Formula & Symmetry & Case & Theory & Remark & Result \\
\hline
a-GaZnO (Ga:Zn = 1:1) & - & O atom (neighbours Ga at 1.82 Å (which has 4 O), Ga at 1.93 Å (5 O), Zn at 2.01 Å (4 O); 1.91 Å from the defect) at an O vacancy (charge +2; the missing O was bonded to 2 Ga and 1 Zn; nearest metals Zn at 2.1 Å, Ga at 2.1 Å, Ga at 2.5 Å, Ga at 3.1 Å and Ga at 3.7 Å) & DFT-r2SCAN & such values missed their lab check; a learned potential made the glass; includes a lasting rearrangement of the glass & ¹⁷O quadrupolar coupling constant C_Q 5.60 MHz; ηQ 0.84 \\
amorphous Si2N2O with 1.7 NH2, 3.4 OH and 3.4 NH per nm² & - & etch step (*O)SiF3 + HF(g) → *OH + SiF4(g) (HF breaking the last Si-O back bond, with a neighbouring group of the surface as the proton's relay; once the site has reacted with 2 HF; the site also has a dative bond to *NH2), at the Si that starts bonded to F at 1.64, F at 1.64, F at 1.67, N at 1.74 and O at 1.77 Å, whose 1.77 Å bond breaks, 1.18 nm² cell & HSE06-D3(BJ)//r2SCAN+rVV10 & not checked against measurements; its edge-sharing tetrahedra may be unusually reactive; one patch of a glass that a learned potential made; one site of one small amorphous model; other bonds change too; the reference surface relaxed to a lower form; the surface is metastable, as it has a lower form & energy of the separated products relative to the separated reactants -0.16 eV; final-state energy relative to the separated reactants (products still adsorbed) -0.44 eV \\
HfZrO4 & Pc & Ti on Hf's site next to interstitial H, polar orthorhombic phase, Hf and Zr in alternate (001) planes, charge -3, spin 1, about C1 symmetry, nucleus: O with 2 Zr at 2.12 to 2.19 Å, 1 Ti at 2.18 Å and 1 Hf at 2.19 Å, 2.18 Å from the atom with the most spin & DD-PBE0 on HSE06 geometries & - & ¹⁷O Fermi contact term 2.30 MHz; ¹⁷O dipolar hyperfine coupling T (A∥ = a_iso + 2T) 0.55 MHz; eQV_zz/h at the ¹⁷O nucleus -1.26 MHz; Voronoi spin population of the atom 0.031 electrons \\
cyclo[C(CH3)(NCH3)N(CH3)SiH]* → cyclo[C(CH3)(NCH3)N(CH3)Si]* + H* step on NiSi(010) (mixed Ni/Si termination, axes b < a < c) & - & - & rev-vdW-DF2 & this method missed its lab check; only an estimate, as no saddle converged & activation energy from the adsorbed reactant 0.13 eV \\
reaction Ir(C2H4)2(acac)* → Ir(C2H4)2* + acac* on Ir(111) precovered with 5.0 C2H5 per nm² & - & 1.61 nm² cell, acac: acetylacetonate & harmonic transition-state theory on RPBE//rev-vdW-DF2 & the barrier may be too high, as the path starts above the reactants' lowest state; DFT didn't follow the whole path; may be too fast, as any rise to the separated fragments isn't counted & decadic logarithm of the reactive sticking coefficient at 300 °C in the absence of blocking by the layer -57.0 \\
an NbOI2-type monolayer of NbOClI (Cl above, I below) & - & in a form with the cell's two metals shifted opposite ways, on its own relaxed lattice & r2SCAN+rVV10 & not checked against measurements & total energy with respect to the polar structure 1.24 meV per 8-atom cell \\
S located at the Σ7 (0001) twist grain boundary of hcp Ru & - & one solute per 1.33 nm² of boundary area & DFT-r2SCAN & not checked against measurements & free surface segregation energy E_seg (bulk Ru substitutional reference, most stable site on either fracture surface, exothermic negative) -4.79 eV \\
amorphous Ga-Zn oxide (Ga:Zn = 1:2) & - & Zn atom (bonded to 4 O; 3.20 Å from the defect) at interstitial H (charge +1; as a hydroxyl; nearest metals Ga at 2.4 Å, Zn at 2.5 Å, Zn at 2.5 Å, Zn at 2.7 Å and Zn at 2.7 Å) & LAK on r2SCAN geometries & such values missed their lab check; a learned potential made the glass; includes a lasting rearrangement of the glass; the sign means little, as η is near 1 & ⁶⁷Zn NQCC (C_Q) -4.9 MHz \\
bare Al(111) & - & ordered monolayer of the carboxylic acid C19H38O2 (R-COOH → RCOO* + ½ H2, R = octadecyl), 4.15 molecules per nm², 2 per cell & rev-vdW-DF2 & - & count of tail torsion angles in the gauche state 0 per cell; mean number of adsorbate–substrate bonds 2 per molecule; mean molecule–substrate oxygen–aluminum bond distance 1.93 Å \\
corundum (aluminium oxide) & - & defect pair of interstitial copper and carbon replacing oxygen (Cu_i–C_O), charge 0, spin 1/2, about C1 symmetry, nucleus: O with 4 Al at 1.88 to 2.12 Å and 1 Cu at 2.06 Å, 2.06 Å from the atom with the most spin & r2SCAN on HSE06 geometries & - & eQV_zz/h at the ¹⁷O nucleus 1.39 MHz; Voronoi spin population of the atom 0.045 electrons \\
AlAs (001) (clean, c(4x4) beta reconstruction) & - & reaction AsH2C(CH3)3(g) → AsHC(CH3)3* + H* (dissociative adsorption) at the two atoms of one dimer (bare As and bare As), the block's central dimer, A_cell = 1.28 nm² & r2SCAN+rVV10 & this method missed its lab check on barriers & activation barrier relative to the adsorbed state 1.76 eV; apparent barrier referenced to separated reactants 1.27 eV; overall activation energy, largest rise from any state to a later one 1.76 eV \\
MgZnO2 (Pmc21) with 6.25% of the Mg sites occupied by In (1.3×10²¹ cm⁻³) & - & long-range-ordered alloy, regularly spaced neutral dopants, constrained to the pristine r2SCAN cell, no SO coupling & DFT-r2SCAN & the same calculation in HSE06 missed its lab check & calculated shift in band-gap energy when the undoped host is given as many electrons, balanced by a uniform positive background charge -0.030 eV; optical band gap widening (undoped host, same electron concentration, jellium background) 1.085 eV; optical effective mass m*_opt of the dopant-free host with as many extra electrons and a uniform neutralizing background 0.505 m_e; unscreened plasma energy Ep of the undoped host with an equal conduction-electron density on a uniform positive background 1.90 eV \\
Ta2AlC & P63/mmc & Fe on Al's site & optB86b-vdW on r2SCAN geometries & not checked against measurements & dissolution energy of Fe with elemental bulk Fe and Al as reference states 1.19 eV \\
polar orthorhombic (Pca21) Hf0.75Zr0.25O2 with Ti on 3.12% of the cation sites & - & stress-free, one quasi-random Hf23Zr8TiO64 cell, uniform polarization reversal with the polar and spacer layers swapping roles & DFT-PBEsol & not checked against measurements & E_reversed − E_initial (dopants fixed in place) -0.5 meV per formula unit; Ps along c (ΔP/2) 54.5 μC/cm² \\
gaseous Zr(NEtMe)4 & - & name: tetrakis(ethylmethylamido)zirconium (TEMAZ) & binary-encounter-Bethe (BEB) theory on G0W0 levels//ωB97X-D3(BJ) & not checked against measurements & electron collisional ionisation rate coefficient in a Maxwellian plasma with kT_e = 2 eV 2.3e-15 m³/s; electron collisional ionisation rate coefficient in a Maxwellian plasma with kT_e = 3 eV 1.4e-14 m³/s; electron collisional ionisation rate coefficient in a Maxwellian plasma with kT_e = 5 eV 8.1e-14 m³/s; electron collisional ionisation rate coefficient in a Maxwellian plasma with kT_e = 10 eV 3.9e-13 m³/s \\
bare Cu(110) & - & ordered monolayer of the carboxylic acid C13H26O2 (R-COOH → RCOO* + ½ H2, R = dodecyl), 5.58 molecules per nm², 1 per cell & rev-vdW-DF2 & not checked against measurements & work function of the bare surface 4.72 eV \\
transition state of the gas-phase abstraction Cu(Me-amd) + H → Cu(CH3NC(CH2)NCH3) + H2 & - & doublet path; Me-amd: N,N'-dimethylacetamidinate & ωB97X-D3(BJ) & - & d(C–H) of the breaking bond 1.34 Å; Mayer bond order (MBO) of the C–H bond being broken 0.49; forming H-H bond distance 0.95 Å; Mayer bond order for the newly forming hydrogen–hydrogen bond 0.51 \\
a-Si:H with C_H = 10 at.% (simulation cell: H12Si108) & - & reaction Si-H + HCl → Si-Cl + H2 of one molecule with one Si-H bond, at a 1.5 Å bond chosen as representative, where the Si under attack has one H neighbor at 1.50 Å and three Si at 2.38, 2.39 and 2.41 Å, and the leaving H is bound to 1 Si & r2SCAN on r2SCAN+rVV10 geometries & barely checked against measurements; a learned potential made the glass; probably about 0.2 eV too low, to judge by coupled cluster on molecules & E_act with respect to the molecule's most favorable state next to the bond 0.45 eV \\
one Ti atom on free-standing pristine monolayer h-BN, at 6% biaxial tension & - & - & rev-vdW-DF2 on r2SCAN+rVV10 geometries & not checked against measurements; assumes that the spin changes freely & through-plane migration barrier across the sheet from the landing site 2.94 eV \\
zinc blende Ge0.5Si0.5 & - & potassium replacing germanium (KGe) & DFT-HSE06 & not converged with the cell's size; a charge may not be stable & charge-state transition level (+1/0) referenced to the VBM 0.00 eV; charge-state transition level (+1/0) under the CBM 1.09 eV \\
aqueous cleavage of the Si-O bond of Si(OH)3-OSO2OH (a cluster model of SiO2 in sulfuric acid) by water (helped by NH3) & - & 3 added explicit waters, c(etchant) = 1 mol/L, along the associative path & ωB97M-V/SMD//B3LYP-D4 & this method missed its lab check & electronic energy of the entrance-channel complex relative to the separated-reactant asymptote -171.1 kJ mol⁻¹; electronic energy of the first transition state (Si-O bond formation) relative to the separated reactants -145.5 kJ mol⁻¹; electronic energy of the adduct intermediate relative to the separated reactants -161.7 kJ mol⁻¹; electronic energy of TS2 (Si-O bond cleavage) relative to the separated reactants -138.3 kJ mol⁻¹; electronic energy of the exit-channel complex relative to the separated-reactant asymptote -179.2 kJ mol⁻¹ \\
F interstitial in low-density amorphous InGaZnO4 (5.24 g/cm³) & - & site where it relaxes to a fluoride ion in charge state -1, F coordinated to two In atoms at 2.16 and 2.18 Å, EF at the CBM, relative to ½F2 & DD-PBE0 & a learned potential made the glass; not checked against measurements; one site in one model & ΔEf (charge -1) -3.92 eV \\
bare Ta(110) surface & - & C atom (bonded to O and 2 C, and to 2 Ta of the surface) of intact adsorbed acetylacetone (enol), adsorption density 0.81 nm⁻² & r2SCAN ΔSCF on r2SCAN+rVV10 geometries & not checked against measurements & core-level C 1s binding-energy shift (relative to C bonded to O and 2 C in gaseous Hacac, 1.25, 1.43 and 1.50 Å from its heavy neighbours, after adding the adsorbate-free surface's work function) -2.23 eV; initial-state part of the C 1s shift (relative to C bonded to O and 2 C in gaseous Hacac, 1.25, 1.43 and 1.50 Å from its heavy neighbours, after adding the adsorbate-free surface's work function) 0.93 eV; final-state (screening) part of the C 1s shift (relative to C bonded to O and 2 C in gaseous Hacac, 1.25, 1.43 and 1.50 Å from its heavy neighbours, after adding the adsorbate-free surface's work function) -3.16 eV \\
dipolar dissociation (DD) channel e⁻ + W(PF3)4 → [PF3]⁻ + [W(PF3)3]⁺ + e⁻ (gas phase) & - & - & PBE0-D3(BJ)//ωB97X-D3(BJ) & not checked against measurements & thermochemical reaction threshold ΔE(0 K) 10.24 eV \\